First-principles data

compound; symmetry; system; functional; remark; result
rutile germanium dioxide; P4₂/mnm; Cu_Ge, charge -2, spin 1/2, about C2h symmetry, nucleus: Ge with 6 O at 1.83 to 1.96 Å, 3.38 Å from the atom with the most spin, mean of 2 alike; HSE06; the sign means little, as η is near 1; "e²qQ/h of ⁷³Ge -9.93 MHz; quadrupolar asymmetry parameter ηQ 0.95"
α-alumina; -; Zr_Al-Ge_Al pair, charge -1, spin 1/2, about C3 symmetry, nucleus: Ge with 3 O at 2.00 to 2.01 Å, part of the defect and with the most spin; DD-PBE0 on HSE06 geometries; -; "e²qQ/h of ⁷³Ge 138 MHz; site spin magnetisation (Voronoi-cell integration) 0.415 electrons"
β-gallium oxide; -; Ti_Ga-Ge_Ga pair, charge +1, spin 1/2, on the Ga site with 4 O at a mean 1.84 Å and the Ga site with 6 O at a mean 2.00 Å, about C1 symmetry, nucleus: Ge with 4 O at 1.75 to 1.77 Å, part of the defect, 3.34 Å from the atom with the most spin; r2SCAN on HSE06 geometries; -; "e²qQ/h of ⁷³Ge 19.6 MHz; site spin magnetisation (Voronoi-cell integration) 0.005 electrons"
hexagonal La2O3; P-3m1; Ge on La's site next to N on O's site, charge +1, spin 1/2, on the O site with 4 La at a mean 2.39 Å, about C1 symmetry, nucleus: Ge with 3 O at 1.78 to 1.82 Å and 1 N at 1.83 Å, part of the defect, 1.83 Å from the atom with the most spin; r2SCAN on HSE06 geometries; this charge is never the stable one; "e²qQ/h of ⁷³Ge -39.0 MHz; site spin magnetisation (Voronoi-cell integration) -0.001 electrons"